Relaxed structures from a DFT study of the etch step (*N)2(*NH)Sn(NH2) + HF(g) + H2O(g) → (*N)2(*NH)SnF + H2O(g) + NH3(g) (HF replacing NH2, with H2O as the proton's relay; Sn in place of the reacting Si atom) on β-Si3N4(0001) with 6.0 NH2 and 6.0 NH per nm²

They can include metastable forms, forms that only their symmetry keeps from distorting, and reference structures, such as a clean host or a free molecule. Many lattices were held, and may come from another functional. Learned potentials proposed many of the starting structures, and made any amorphous part.

A slab (1 F, 48 H, 69 N, 1 O, 44 Si and 1 Sn atoms), relaxed in r2SCAN+rVV10 with the first 60 atoms held:
164
Lattice="13.1581 0 0 -6.5791 11.3953 0 0 0 25" pbc="T T F"
H 10.907 0.976 6
H 6.859 1.361 6
H 1.971 1.461 6
H 4.328 4.775 6
H 0.28 5.159 6
H 8.55 5.26 6
H -2.251 8.573 6
H 6.859 8.958 6
H 1.971 9.058 6
H 4.546 1.866 6.36
H -0.657 2.727 6.36
H 9.269 3.005 6.359
H -2.033 5.664 6.36
H 5.922 6.525 6.36
H 2.689 6.803 6.359
H 4.546 9.463 6.36
H -0.657 10.323 6.36
H -3.89 10.602 6.359
N 8.772 0 7.197
Si 10.487 0.212 7.197
Si 7.731 1.379 7.197
Si 1.52 2.207 7.197
N -0.203 2.392 7.197
N 4.609 2.426 7.197
N 8.752 2.779 7.197
N 2.193 3.798 7.197
Si 3.908 4.011 7.197
Si 1.152 5.177 7.197
Si 8.099 6.006 7.197
N -1.97 6.225 7.197
N 6.376 6.191 7.197
N 2.173 6.577 7.197
N -4.386 7.597 7.197
Si -2.672 7.809 7.197
Si 7.731 8.975 7.197
Si 1.52 9.804 7.197
N -0.203 9.989 7.197
N 4.609 10.023 7.197
N -4.406 10.375 7.197
N 4.386 0 8.649
N 10.985 1.02 8.649
N 1.97 1.372 8.649
N 6.783 1.406 8.649
Si 5.059 1.591 8.649
Si -1.152 2.42 8.649
Si 9.251 3.586 8.649
N -2.193 3.799 8.649
N 4.406 4.818 8.649
N 0.203 5.205 8.649
N 8.549 5.171 8.649
Si -1.52 5.389 8.649
Si 5.427 6.218 8.649
Si 2.672 7.384 8.649
N 4.386 7.597 8.649
N -2.173 8.617 8.649
N 1.97 8.969 8.649
N 6.782 9.003 8.649
Si 5.059 9.188 8.649
Si -1.152 10.017 8.649
Si -3.908 11.183 8.649
N 8.766 0.011 10.115
Si 10.486 0.206 10.101
Si 7.728 1.398 10.11
Si 1.502 2.201 10.106
N -0.227 2.401 10.112
N 4.618 2.419 10.095
N 8.749 2.804 10.1
Si 3.914 4.003 10.11
Si 1.162 5.188 10.115
Si 8.081 5.998 10.103
N -1.956 6.214 10.096
N 6.361 6.198 10.092
N 2.182 6.595 10.101
N 8.771 7.581 10.141
Si -2.67 7.794 10.087
Si 7.737 8.971 10.098
Si 1.515 9.816 10.094
N -0.209 9.977 10.086
N 4.621 10.018 10.093
N -4.36 10.327 10.065
N 2.194 3.796 10.153
N 1.976 1.284 11.453
Si 5.06 1.579 11.549
Si -1.491 5.376 11.547
Si 5.41 6.23 11.548
N -2.171 8.602 11.544
Si -1.144 10.003 11.538
Si -3.874 11.154 11.5
N 10.966 1.006 11.556
N 6.784 1.435 11.568
Si -1.176 2.402 11.585
Si 9.243 3.605 11.561
N 10.957 3.807 11.637
N 4.429 4.812 11.562
N 0.227 5.227 11.58
N 8.526 5.183 11.574
Si 2.664 7.429 11.553
N 4.385 7.62 11.64
N 1.952 8.997 11.55
N 6.809 9.039 11.565
Si 5.081 9.207 11.561
N -2.168 11.376 11.599
N 4.446 2.422 12.917
N -2.026 6.251 12.922
N 6.424 6.29 12.921
N -0.174 9.989 12.94
N 4.567 10.071 12.944
N -4.369 10.351 12.932
Si 10.448 0.238 13.025
Si 7.712 1.385 13.046
N 8.752 2.748 12.959
Si 8.102 6.043 13.012
N 2.152 6.611 12.959
Si -2.7 7.804 12.959
Si 7.735 9.013 13.035
Si 1.526 9.818 13.018
N 8.741 0.007 13.131
N -0.325 2.383 13.056
Si 3.938 4.069 13.055
Si 1.148 5.228 13.067
N -4.38 7.631 13.203
Sn 1.645 2.042 13.305
N 2.261 3.966 13.311
H 9.54 2.616 13.603
H -0.6 3.171 13.642
H 2.91 6.57 13.639
H 6.072 6.966 13.599
H 4.16 9.437 13.633
H -2.298 5.624 13.671
H -0.641 10.521 13.679
H -3.733 10.551 13.708
H 4.608 1.895 13.771
H 8.411 4.171 14.352
N 4.523 4.887 14.45
H -1.005 8.485 14.395
N 6.75 8.95 14.447
N 2.085 9.03 14.449
N 10.779 1.117 14.467
N 6.849 1.513 14.524
N 0.134 5.127 14.458
N 8.523 5.179 14.483
N -2.024 8.552 14.469
H 5.501 5.105 14.55
H 1.804 8.077 14.627
H 6.058 9.679 14.565
H 11.716 1.42 14.685
H 6.434 2.419 14.706
H -0.576 5.8 14.705
H -2.184 9.638 14.676
H 6.21 0.792 14.85
F -2.161 11.012 14.815
N 1.981 1.265 15.149
H 2.898 0.806 15.183
H 7.89 5.471 15.225
H 1.313 0.505 15.279
H 10.226 0.866 15.275
H 4.08 4.621 15.319
H 0.608 4.773 15.279
H -2.318 7.964 15.26
H 7.252 8.769 15.307
H 2.048 9.601 15.283
H -3.287 5.723 15.489
O -2.58 6.196 16.013
H -2.4 5.646 16.779

A slab (1 F, 48 H, 69 N, 1 O, 44 Si and 1 Sn atoms), relaxed in r2SCAN+rVV10 with the first 60 atoms held:
164
Lattice="13.1581 0 0 -6.5791 11.3953 0 0 0 25" pbc="T T F"
H 10.907 0.976 6
H 6.859 1.361 6
H 1.971 1.461 6
H 4.328 4.775 6
H 0.28 5.159 6
H 8.55 5.26 6
H -2.251 8.573 6
H 6.859 8.958 6
H 1.971 9.058 6
H 4.546 1.866 6.36
H -0.657 2.727 6.36
H 9.269 3.005 6.359
H -2.033 5.664 6.36
H 5.922 6.525 6.36
H 2.689 6.803 6.359
H 4.546 9.463 6.36
H -0.657 10.323 6.36
H -3.89 10.602 6.359
N 8.772 0 7.197
Si 10.487 0.212 7.197
Si 7.731 1.379 7.197
Si 1.52 2.207 7.197
N -0.203 2.392 7.197
N 4.609 2.426 7.197
N 8.752 2.779 7.197
N 2.193 3.798 7.197
Si 3.908 4.011 7.197
Si 1.152 5.177 7.197
Si 8.099 6.006 7.197
N -1.97 6.225 7.197
N 6.376 6.191 7.197
N 2.173 6.577 7.197
N -4.386 7.597 7.197
Si -2.672 7.809 7.197
Si 7.731 8.975 7.197
Si 1.52 9.804 7.197
N -0.203 9.989 7.197
N 4.609 10.023 7.197
N -4.406 10.375 7.197
N 4.386 0 8.649
N 10.985 1.02 8.649
N 1.97 1.372 8.649
N 6.783 1.406 8.649
Si 5.059 1.591 8.649
Si -1.152 2.42 8.649
Si 9.251 3.586 8.649
N -2.193 3.799 8.649
N 4.406 4.818 8.649
N 0.203 5.205 8.649
N 8.549 5.171 8.649
Si -1.52 5.389 8.649
Si 5.427 6.218 8.649
Si 2.672 7.384 8.649
N 4.386 7.597 8.649
N -2.173 8.617 8.649
N 1.97 8.969 8.649
N 6.782 9.003 8.649
Si 5.059 9.188 8.649
Si -1.152 10.017 8.649
Si -3.908 11.183 8.649
N 8.766 0.009 10.119
Si 10.484 0.205 10.095
Si 7.731 1.397 10.106
Si 1.502 2.203 10.1
N -0.226 2.4 10.111
N 4.621 2.415 10.099
N 8.752 2.801 10.1
Si 3.915 4 10.112
Si 1.16 5.19 10.116
Si 8.084 6.004 10.097
N -1.949 6.218 10.095
N 6.362 6.192 10.088
N 2.179 6.597 10.101
N 8.775 7.584 10.13
Si -2.665 7.799 10.1
Si 7.741 8.969 10.096
Si 1.51 9.812 10.101
N -0.213 9.984 10.089
N 4.619 10.019 10.09
N -4.36 10.332 10.067
N 2.193 3.796 10.16
N 1.98 1.284 11.449
Si 5.414 6.222 11.543
Si 5.086 9.193 11.545
Si -3.875 11.147 11.51
N 10.964 1.01 11.551
N 6.791 1.436 11.566
Si 5.066 1.582 11.558
Si -1.185 2.412 11.573
Si 9.242 3.615 11.553
N -2.201 3.816 11.636
N 4.422 4.809 11.565
N 0.228 5.219 11.587
N 8.533 5.189 11.56
Si -1.496 5.393 11.554
Si 2.668 7.433 11.551
N 4.39 7.611 11.629
N -2.173 8.606 11.552
N 1.959 9 11.557
N 6.808 9.032 11.556
Si -1.142 9.994 11.553
N -2.168 11.378 11.643
N 4.489 2.449 12.925
N 8.742 2.749 12.943
N -2.026 6.268 12.924
N 6.428 6.267 12.911
N -0.151 9.989 12.935
N 4.587 10.064 12.92
Si 10.454 0.209 13.001
Si 7.722 1.374 13.029
N -0.323 2.397 13.043
Si 8.113 6.057 12.994
N 2.177 6.593 12.95
Si -2.676 7.846 13.024
Si 7.717 9.003 13.038
N -4.418 10.384 12.953
Si 3.944 4.08 13.067
Si 1.159 5.228 13.06
Si 1.541 9.806 13.053
N 8.761 0.014 13.155
N -4.381 7.636 13.179
Sn 1.644 2.037 13.28
N 2.26 3.958 13.364
H -2.368 5.638 13.641
H 2.94 6.554 13.625
H 6.082 6.944 13.591
H -3.662 10.335 13.639
H 9.41 2.876 13.699
H -0.647 3.136 13.659
H 4.344 9.454 13.696
H -0.535 10.6 13.653
H 4.435 1.864 13.755
H 11.972 1.165 14.424
N 6.746 1.326 14.449
N -2.23 8.724 14.435
N 11.01 0.841 14.546
N 4.513 4.923 14.452
N 0.122 5.241 14.473
N 8.561 5.209 14.464
H -0.441 6.084 14.543
N 6.756 8.89 14.458
N 1.971 9.059 14.52
H 8.065 4.327 14.569
H 5.488 5.154 14.562
H 1.846 8.069 14.647
H -1.253 8.906 14.621
H 6.21 2.136 14.727
H 6.057 9.557 14.76
H 10.53 1.643 14.95
N 2.285 1.185 15.012
H 1.849 0.278 15.149
H -1.493 4.207 15.115
H 10.117 4.379 15.082
H 2.662 9.457 15.147
H 7.172 0.878 15.249
O 10.829 3.753 15.339
H 4.056 4.696 15.323
H 0.69 5.153 15.311
H 8.367 5.79 15.274
H -2.733 8.484 15.279
H 7.23 8.498 15.26
H 4.404 11.127 15.398
H 2.021 1.774 15.799
F 4.398 10.208 15.929

A slab (45 H, 69 N, 44 Si and 1 Sn atoms), relaxed in r2SCAN+rVV10 with the first 60 atoms held:
159
Lattice="13.1581 0 0 -6.5791 11.3953 0 0 0 25" pbc="T T F"
H 10.907 0.976 6
H 6.859 1.361 6
H 1.971 1.461 6
H 4.328 4.775 6
H 0.28 5.159 6
H 8.55 5.26 6
H -2.251 8.573 6
H 6.859 8.958 6
H 1.971 9.058 6
H 4.546 1.866 6.36
H -0.657 2.727 6.36
H 9.269 3.005 6.359
H -2.033 5.664 6.36
H 5.922 6.525 6.36
H 2.689 6.803 6.359
H 4.546 9.463 6.36
H -0.657 10.323 6.36
H -3.89 10.602 6.359
N 8.772 0 7.197
Si 10.487 0.212 7.197
Si 7.731 1.379 7.197
Si 1.52 2.207 7.197
N -0.203 2.392 7.197
N 4.609 2.426 7.197
N 8.752 2.779 7.197
N 2.193 3.798 7.197
Si 3.908 4.011 7.197
Si 1.152 5.177 7.197
Si 8.099 6.006 7.197
N -1.97 6.225 7.197
N 6.376 6.191 7.197
N 2.173 6.577 7.197
N -4.386 7.597 7.197
Si -2.672 7.809 7.197
Si 7.731 8.975 7.197
Si 1.52 9.804 7.197
N -0.203 9.989 7.197
N 4.609 10.023 7.197
N -4.406 10.375 7.197
N 4.386 0 8.649
N 10.985 1.02 8.649
N 1.97 1.372 8.649
N 6.783 1.406 8.649
Si 5.059 1.591 8.649
Si -1.152 2.42 8.649
Si 9.251 3.586 8.649
N -2.193 3.799 8.649
N 4.406 4.818 8.649
N 0.203 5.205 8.649
N 8.549 5.171 8.649
Si -1.52 5.389 8.649
Si 5.427 6.218 8.649
Si 2.672 7.384 8.649
N 4.386 7.597 8.649
N -2.173 8.617 8.649
N 1.97 8.969 8.649
N 6.782 9.003 8.649
Si 5.059 9.188 8.649
Si -1.152 10.017 8.649
Si -3.908 11.183 8.649
N 8.767 0.009 10.123
Si 10.488 0.206 10.102
Si 7.733 1.398 10.103
Si 1.5 2.202 10.1
N -0.227 2.401 10.114
N 4.618 2.416 10.096
N 8.753 2.8 10.097
Si 3.914 4.002 10.112
Si 1.158 5.189 10.116
Si 8.084 6.002 10.1
N -1.949 6.217 10.095
N 6.363 6.197 10.088
N 2.183 6.592 10.098
N 8.774 7.584 10.133
Si -2.665 7.796 10.1
Si 7.74 8.969 10.095
Si 1.51 9.814 10.095
N -0.213 9.983 10.09
N 4.618 10.018 10.092
N -4.36 10.332 10.067
N 2.192 3.796 10.16
N 1.977 1.283 11.45
Si 5.422 6.224 11.548
Si 2.676 7.423 11.547
N 1.96 8.99 11.547
Si -3.876 11.147 11.509
N 10.972 1.006 11.559
N 6.785 1.429 11.557
Si 5.063 1.582 11.552
Si -1.188 2.415 11.58
Si 9.239 3.614 11.556
N 10.953 3.816 11.632
N 4.426 4.812 11.563
N 0.229 5.225 11.587
N 8.525 5.184 11.559
Si -1.497 5.392 11.559
N 4.395 7.614 11.635
N -2.169 8.602 11.554
N 6.805 9.042 11.556
Si 5.082 9.202 11.555
Si -1.145 9.992 11.552
N -2.17 11.377 11.642
N 4.497 2.449 12.921
N 8.745 2.737 12.939
N -2.032 6.257 12.934
N 6.435 6.263 12.918
N -0.155 9.994 12.942
N 4.568 10.065 12.938
Si 10.46 0.235 13.028
Si 7.719 1.372 13.013
Si 8.121 6.039 13.011
N 2.18 6.595 12.951
Si -2.677 7.835 13.02
Si 7.728 8.995 13.024
Si 1.54 9.805 13.016
N -4.407 10.377 12.952
N -0.342 2.406 13.061
Si 3.948 4.077 13.061
Si 1.159 5.228 13.065
N 8.753 0.002 13.164
N -4.382 7.631 13.183
Sn 1.622 2.046 13.274
N 2.267 3.959 13.356
H 9.502 2.673 13.623
H -0.598 3.208 13.638
H -2.461 5.624 13.611
H 2.946 6.552 13.623
H 6.079 6.923 13.609
H 4.17 9.427 13.629
H -3.638 10.308 13.622
H -0.512 10.663 13.624
H 4.383 1.851 13.736
N 6.722 1.32 14.429
N 0.118 5.177 14.445
N 8.672 5.203 14.42
N -2.236 8.734 14.427
N 6.731 8.932 14.432
N 2.11 9.004 14.44
N 10.812 1.1 14.479
H 8.388 4.24 14.537
N 4.524 4.917 14.45
H -0.59 5.894 14.528
H 11.759 1.41 14.643
H 6.172 2.139 14.65
H 5.509 5.106 14.561
H 1.795 8.058 14.602
H -1.256 8.925 14.58
H 6.065 9.679 14.575
N 2.323 1.196 14.99
H 1.919 0.273 15.122
H 10.366 0.732 15.309
H 7.214 1.002 15.255
H 4.074 4.658 15.317
H 0.608 5.03 15.317
H 8.608 5.724 15.284
H -2.696 8.437 15.278
H 7.213 8.69 15.288
H 2.046 9.565 15.28
H 2.057 1.771 15.786
